Computed values

We ran DFT-r2SCAN on Mg$_{2}$Tl (10$\bar{1}$0) in No. 189 (7.0 Å film) and found that its mean distance to the nearest neighbour is 2.977 Å, its distance between the film's outermost nuclei is 5.218 Å and its shortest distance between two atoms is 2.906 Å.

When hafnium germanate (101) in No. 88 (8.8 Å film) is calculated with DFT-HSE06, the mean distance to the nearest neighbour is 1.810 Å, the distance between the film's outermost nuclei is 8.231 Å and the shortest distance between two atoms is 1.722 Å.

When the (001) surface of UPt in Cmcm (4.0 Å film) is calculated with DFT-PBEsol, the mean distance to the nearest neighbour is 2.591 Å, the distance between the film's outermost nuclei is 1.884 Å and the shortest distance between two atoms is 2.591 Å.

We ran DFT-r2SCAN on Ni$_{4}$Cu$_{3}$Zn (100) in No. 139 (4.0 Å film) and found that its mean distance to the nearest neighbour is 2.390 Å, its distance between the film's outermost nuclei is 2.831 Å and its shortest distance between two atoms is 2.363 Å.

When the (001) surface of CrB4 in Pnnm (5.7 Å film) is calculated with DFT-r2SCAN, the mean distance to the nearest neighbour is 1.751 Å, the distance between the film's outermost nuclei is 4.072 Å and the shortest distance between two atoms is 1.658 Å.

When the (010) surface of Y2PtGa2 in C2/m (6.4 Å film) is calculated with DFT-r2SCAN, the mean distance to the nearest neighbour is 2.700 Å, the distance between the film's outermost nuclei is 4.706 Å and the shortest distance between two atoms is 2.472 Å.

We ran HSE06+D3 on a 2D form of Ga$_{4}$Se$_{3}$S in No. 26 (1 layer) and found that its mean distance to the nearest neighbour is 2.413 Å, its height between the outermost atoms is 4.807 Å, its lattice constant a is 3.719 Å and its lattice constant b is 6.440 Å.

We ran DFT-r2SCAN on the (11-20) surface of Hf4C2AsS in P-6m2 (6.7 Å film) and found that its mean distance to the nearest neighbour is 2.301 Å, its distance between the film's outermost nuclei is 5.831 Å and its shortest distance between two atoms is 2.174 Å.